hydroxylated (101) face of α-cristobalite SiO2 with 4.9 OH nm⁻² present as single silanols, band of the bend of OH bonded to Hf (one mode per cell) at the reacting site after the step O-HfCl(OH)2* + H2O → O-Hf(OH)3* + HCl (earlier: HfCl4 binds at O-H and loses Cl as HCl, then H2O replaces the grafted group's Cl with OH, releasing HCl (twice)), 1.6 nm² cell | r2SCAN+rVV10 (remark: not checked against measurements; the product may have lower forms; less sure, as it couples to atoms that were held) | infrared band strength per cell for out-of-plane polarisation: 15 km/mol
H-terminated Si(110) (apart from the reaction site), band of the Ge-Si stretch of SiH2 bonded to Cl and Ge (one mode per cell) at the reacting site before the step SiH2Cl* → SiH* + HCl(g) (at two bonded surface atoms (Ge-SiH2Cl and Ge-H)), 1.3 nm² cell | r2SCAN+rVV10 (remark: not checked against measurements; less sure, as it couples to atoms that were held) | infrared band strength per cell for out-of-plane polarisation: 0.0 km/mol